Within r2SCAN meta-GGA, Cs2CdThO4 (space group P2/m) is found to have a mean electron mass of 0.38 m_e.